DFT results

GGA-PBE gives the (010) face of MgZnO2 (magnesium zinc oxide) in Pmc2_1 (t_film = 5.7 Å) an electron affinity of 4.0 eV.
GGA-PBEsol gives Mg2CuZnO4 (magnesium copper zinc oxide) in Pmmm (remark: doubtful: the cell and its end members may not have kept one structure) an energy of mixing from Mg3ZnO4 and Cu3ZnO4 in the Pmmm structure of 1.769 meV/atom.
GGA-PBE predicts that Al3AsGa2P4 in R3m has a mean electron effective mass of 0.37 electron masses.
r²SCAN gives the (11-20) face of VNbC2 (vanadium niobium carbide) in P-6m2 (t_film = 5.9 Å) a net magnetic moment of 0.1 μB per atom.
AM05 predicts that the (110) face of SnGe (tin germanide) in F-43m (slab thickness 6.6 Å, H-passivated) has an ionization potential of 4.5 eV.
GGA-PBE predicts that a slab cut parallel to the (100) plane of MnFeGe4 (manganese iron germanide) (with a thickness of about 9 Å) has a work function of 4.5 eV.
r2SCAN+SOC gives the (110) face of OsRhAl2 intermetallic in Fm-3m (t_film = 12.7 Å) a density of states within about 0.2 eV of the Fermi level of 0.468 states/eV per atom.
PBE+D3(BJ) gives a nanosheet of BiS3Sb in R3m (thickness 1 layer) (remark: doubtful) an electron affinity of 5.2 eV.
GGA-PBEsol gives RhCo in Amm2 (under -1.2% of biaxial strain in the (10-10) plane) a density of states within about 0.4 eV of the Fermi level of 1.234 states/eV per atom, a spin polarisation near the Fermi level of -3.42 % and a largest spin moment on one atom of 1.852 μB.
GGA-PBEsol predicts that S substituting for P in ZrRuP in Pnma (1 in 8) has a substitution energy of 0.6 eV.
rev-vdW-DF2 gives a Cd-on-Ag substitution in ReAg2Cl6 (rhenium silver chloride) in R-3 (25% Cd doping) a calculated widest gap near the Fermi level of 0.371 eV and a calculated gap between filled and empty levels of 0.000 eV.
rigid-ion Morse (force field) gives the (0001) face of A-type scandia (t_film = 5.5 Å) a surface energy of 0.5 J/m².
PET-OMat-S (machine-learned potential) gives C5GeSi4Sn2 in Cm a shear modulus (Hill average) of 101.5 GPa, a Young's modulus (Hill average) of 246.4 GPa, a Poisson's ratio (Hill average) of 0.214, a Vickers hardness (empirical estimate) of 15.32 GPa, a longitudinal speed of sound in a polycrystal of 7.582 km/s and a transverse speed of sound in a polycrystal of 4.572 km/s.
HSE06@PBE predicts that a nanosheet of Ge2HSi2 (bromine replacing the outermost hydrogen) has a calculated smallest direct gap of 1.300 eV.
MACE-MPA-0 (machine-learned potential) gives B2K3NbO12Ta2 in Amm2 a volume of 14 Å³ per atom.
HSE predicts that the (11-20) face of AlAs2Ga2Sb in P3m1 (t_film = 8.2 Å) has a calculated band gap of 1.4 eV.